bare Ru(0001), surface Ru atom (bonded to H and 9 Ru, and to Si of the adsorbate; 0.1 Å above the adsorbate-free surface's top heavy atom; one of 2 alike) beside reacted SiH2(NEt2)2 (split into C8H20N2Si (on Ru) and 2 × H (on Ru)), coverage 0.63 per nm²
functional: r2SCAN on r2SCAN+rVV10 geometries
remark: other products may be lower
atoms-in-molecules (AIM) charge on Ru in the ground state: -0.22 e
Bader charge on Ru in the core-hole state, including the charge of the hole: -0.49 e
range of initial-state Ru 3d5/2 core-level shifts among like atoms (max − min): 0.08 eV